{"formula": "Mo4S10W", "sg": "Cm, #8", "case": "two-dimensional (2D) nanosheet, thickness of 2 layers", "xc": "HSE12", "remark": "doubtful", "ionization potential [eV]": 6.04}
{"formula": "magnesium dicarbide (MgC2)", "sg": "P42/mnm, #136", "case": "(100) surface, film thickness 7.8 Å", "xc": "r2SCAN+rVV10", "ionization potential [eV]": 6.51}
{"formula": "molybdenum(IV) telluride (MoTe2)", "sg": "P63mc, #186", "case": "two-dimensional (2D) nanosheet, thickness of 2 layers", "xc": "MS1", "ionization potential [eV]": 4.98, "expt.": "MoTe2 (P63/mmc): ionisation energy 4.9 eV ((0001) face, photoemission)"}
{"formula": "SrFeO6I", "sg": "P312", "case": "(11-20) surface, 10.4 Å film", "xc": "r²SCAN", "remark": "not the ground state", "ionization potential [eV]": 6.51}
{"formula": "S4SnTi", "sg": "Imma, #74", "case": "(110) surface, film thickness 10.0 Å", "xc": "WC", "ionization potential [eV]": 6.25}
{"formula": "AgZnPO4", "sg": "I-4", "case": "(100) surface, 12.8 Å film", "xc": "HSE", "ionization potential [eV]": 8.02}
{"formula": "lanthanum pyrosilicate (La2Si2O7)", "sg": "C2/m, #12", "case": "(110) surface, film thickness 5.7 Å", "xc": "HISS", "ionization potential [eV]": 6.88}
{"formula": "AsGaIn2Sb2", "sg": "I-4m2, #119", "case": "(100) surface, film thickness 8.8 Å", "xc": "r²SCAN", "ionization potential [eV]": 4.77}
{"formula": "S4Sb6Te5", "sg": "Cm, #8", "case": "two-dimensional (2D) nanosheet, thickness of 2 layers", "xc": "mBEEF", "remark": "doubtful", "ionization potential [eV]": 5.17}
{"formula": "beta2-F6Na2Th", "case": "(10-10) surface, film thickness 20.7 Å", "xc": "HSE", "ionization potential [eV]": 9.40}
{"formula": "zinc(II) selenide (ZnSe)", "sg": "R3m, #160", "case": "(11-20) surface, film thickness 9.9 Å", "xc": "r²SCAN", "ionization potential [eV]": 6.03, "expt.": "ZnSe (phase not stated): ionisation energy 6.82 eV (photothreshold)"}
{"formula": "ditin trisulfide (Sn2S3)", "case": "neutral Sn-site vacancy (6-fold site) in a sheet, calculated in a cell of 30 atoms", "xc": "TASK", "remark": "doubtful", "ionization potential [eV]": 6.12}
{"formula": "Pb3SeSn2Te4", "sg": "Imm2, #44", "case": "(100) surface, film thickness 8.9 Å", "xc": "HSE", "ionization potential [eV]": 4.66}
{"formula": "cesium dibromoiodate(I) (CsIBr2)", "sg": "R-3m, #166", "case": "(11-20) surface, film thickness 9.6 Å", "xc": "r2SCAN+SOC", "ionization potential [eV]": 5.91}
{"formula": "CuLi5O4", "sg": "P-1, #2", "case": "(100) surface, film thickness 9.9 Å", "xc": "HISS", "ionization potential [eV]": 5.97}
{"formula": "GdO4Ru", "sg": "P21/c, #14", "case": "(001) surface, film thickness 7.2 Å", "xc": "GGA-PBEsol", "remark": "not the ground state; doubtful", "ionization potential [eV]": 4.69}
{"formula": "Se3Te2Zn5", "sg": "R3m, #160", "case": "(11-20) surface, film thickness 6.2 Å", "xc": "HSE", "ionization potential [eV]": 6.02}
{"formula": "InSbSe", "sg": "Pm, #6", "case": "two-dimensional (2D) nanosheet, 1L", "xc": "rVV10", "remark": "doubtful", "ionization potential [eV]": 5.26}
{"formula": "CoPTe", "sg": "Pca21, #29", "case": "(010) surface, film thickness 17.4 Å", "xc": "WC", "ionization potential [eV]": 4.89}
{"formula": "2H-CuO2Y", "sg": "P63/mmc, #194", "case": "(11-20) surface, film thickness 5.3 Å", "xc": "GGA-PBEsol", "ionization potential [eV]": 3.63}
{"formula": "Al3Ga2P5", "sg": "C2, #5", "case": "(100) surface, film thickness 8.6 Å", "xc": "r²SCAN", "ionization potential [eV]": 5.41}
{"formula": "O6PbRuTe", "sg": "P312, #149", "case": "(11-20) surface, film thickness 5.3 Å", "xc": "HSE03", "ionization potential [eV]": 6.42}
{"formula": "CrSbS3", "sg": "Pnma", "case": "(001) surface, 18.8 Å film", "xc": "GGA-PBEsol", "ionization potential [eV]": 4.79}
{"formula": "potassium tribromide (KBr3)", "sg": "P-1, #2", "case": "(001) surface, film thickness 7.0 Å", "xc": "GGA-PBEsol", "ionization potential [eV]": 6.04}